Calculated properties

| Compound | Symmetry | System | Method | Remark | Result |
|---|---|---|---|---|---|
| 3R-GaSe | - | - | HSE06 + spin-orbit coupling | - | intrinsic σ/τ along c at 900 K 0.00015 ×10¹⁸ per Ω m s |
| AuMn3Ti4 | P4/mmm | - | r²SCAN | - | principal EFG component Vzz at the Au site -18.2 ×10²¹ V/m²; gold electric field gradient (EFG) asymmetry parameter 0.00; abs(CQ) for Au 241 MHz; highest nuclear quadrupole resonance frequency of gold 120 MHz |
| ordered Hf0.5Ti0.5S3 | Pm | holes in the valence band | r²SCAN + spin-orbit coupling | The undoped crystal's own electrons and holes change the coefficient by 10 μV/K or more up to 10¹⁹ per cm³ at 900 K, and the second set's often at heavier doping and lower temperature too. Those values hang on the gap, and on giving electrons and holes the same relaxation time. r2SCAN usually makes a gap too narrow. HSE06 gives these bands a gap of 1.46 eV | maximum PF/τ at 300 K with a Seebeck coefficient of at least 100 μV/K in magnitude 11 ×10¹⁰ W/(m K² s) |
| Sc2Mg2Ag2AuTl | P-4m2 | - | r²SCAN | - | magnesium electric field gradient (EFG) asymmetry parameter 0.05 |
| Th2CCl3 | C2/m | - | r²SCAN+rVV10 shifted to the HSE06 gap | - | α_dir(589 nm) 18 per μm |
| Zr2N2Se | P6_3/mmc | - | HSE06 + spin-orbit coupling | - | intrinsic electrical conductivity in the a direction divided by the relaxation time at 600 K 0.00010 ×10¹⁸ per Ω m s; intrinsic electrical conductivity in the a direction divided by the relaxation time at 900 K 0.0076 ×10¹⁸ per Ω m s; intrinsic σ/τ along c at 600 K 5.8e-05 ×10¹⁸ per Ω m s; intrinsic σ/τ along c at 900 K 0.0038 ×10¹⁸ per Ω m s |
| perovskite YbRbF3 | - | - | HSE06 | - | computed band gap Eg 1.08 eV |
| I-42d CuInTe2(001) on F-43m GaSb(100), fit 2 | - | - | r²SCAN+rVV10 | - | work of separation 1.40 J/m^2; interfacial dipole shift -0.16 eV |